Computed values

Crystal & Symmetry & Functional & Result & lab value \\
\hline
ThMnTe₃ & Cmcm, No. 63 & r²SCAN & E_f -1.1 eV atom⁻¹ & - \\
Ho₂SrO₄ & Pnma, No. 62 & HSE & crystal density 7.93 g/cm^3; energy above the lowest-energy combination of other phases -1 meV per atom & - \\
dinickel boride & I4₁/amd, No. 141 & r²SCAN & E_f 0.0 eV atom⁻¹ & Ni2B (tetragonal, I4/mcm): formation enthalpy -63.8 kJ/mol (298 K) \\
Pd₂ZrMg & Fm3̄m, No. 225 & r²SCAN & shear modulus G 39 GPa; E-modulus 108 GPa & - \\
WAlGdO₆ & Pna2₁, No. 33 & r²SCAN+U & E_f -3.1 eV atom⁻¹ & - \\
lithium carbonate & C2, No. 5 & r²SCAN+rVV10 & shear modulus G 25 GPa; E-modulus 67 GPa & - \\
FeTl₂F₅ & Cmc2₁, No. 36 & GGA-PBE & largest site-resolved magnetic moment 3.82 μ_B; saturation magnetization 0.00 T; energy gain of the FM state over the most stable alternative spin configuration -53 meV per magnetic atom & - \\
AlOBr & Pca21 & HSE06+D3 & average volume per atom 20 Å³ per atom & - \\
BaMgAsF & P4/nmm & r²SCAN & average volume per atom 23 Å³ per atom & - \\
Cu₂BiO₄ & I4₁/a, No. 88 & r²SCAN & theoretical energy band gap 0.3 eV & - \\
Be₂LiKAs₂ & P3̄m1, No. 164 & r²SCAN & average volume per atom 19 Å³ per atom & - \\
Mn2TiO6 & Pm & r²SCAN+rVV10 & E_f -2.5 eV atom⁻¹ & - \\